DFT results

r2SCAN+rVV10 predicts that Sc3P2 in Pnma has a ratio of the second-greatest to the greatest of the three principal plasma energies of 0.52, a share of sunlight that a flat surface absorbs of 57 %, a transmittance of daylight through a film 10 nm thick of 51 %, a plasmonic quality −ε1/ε2 at 633 nm of 0.00, a reflectance at 633 nm of 31 % and a contrast of the reflectance between polarisations at 633 nm of 5 points.

r2SCAN gives PrMgSn in I4/mmm a ratio of the second-greatest to the greatest of the three principal plasma energies of 1, a share of sunlight that a flat surface absorbs of 52 %, a transmittance of daylight through a film 10 nm thick of 30 %, a plasmonic quality −ε1/ε2 at 633 nm of 0.00, a reflectance at 633 nm of 44 % and a contrast of the reflectance between polarisations at 633 nm of 3 points.

r2SCAN predicts that Ni9SiSb2 in P4/mmm has a ratio of the second-greatest to the greatest of the three principal plasma energies of 1, a share of sunlight that a flat surface absorbs of 39 %, a transmittance of daylight through a film 10 nm thick of 25.3 %, a plasmonic quality −ε1/ε2 at 555 nm of 0.52, a reflectance at 555 nm of 62 % and a contrast of the reflectance between polarisations at 555 nm of 1 points.

r2SCAN predicts that La4Pb2O in I4/mmm has a ratio of the second-greatest to the greatest of the three principal plasma energies of 1, a share of sunlight that a flat surface absorbs of 54 %, a transmittance of daylight through a film 10 nm thick of 34 %, a plasmonic quality −ε1/ε2 at 633 nm of 0.00, a reflectance at 633 nm of 41 % and a contrast of the reflectance between polarisations at 633 nm of 5 points.

r2SCAN gives WC-type ZrSe (remark: only rough, in a semimetal) a ratio of the second-greatest to the greatest of the three principal plasma energies of 0.83.

r2SCAN+D4 gives ZrSe5 in Cmcm (remark: only rough, in a semimetal) a ratio of the second-greatest to the greatest of the three principal plasma energies of 0.61.

r2SCAN gives Sc5Bi4Te in I4/m a ratio of the second-greatest to the greatest of the three principal plasma energies of 1, a share of sunlight that a flat surface absorbs of 57 %, a transmittance of daylight through a film 10 nm thick of 28 %, a plasmonic quality −ε1/ε2 at 633 nm of 0.00, a reflectance at 633 nm of 44 % and a contrast of the reflectance between polarisations at 633 nm of 0 points.

r2SCAN+rVV10 gives Sr2SnBi2 in P4/mbm a ratio of the second-greatest to the greatest of the three principal plasma energies of 1, a share of sunlight that a flat surface absorbs of 48 %, a transmittance of daylight through a film 10 nm thick of 35 %, a plasmonic quality −ε1/ε2 at 1550 nm of 0.40, a reflectance at 1550 nm of 69 % and a contrast of the reflectance between polarisations at 1550 nm of 31 points.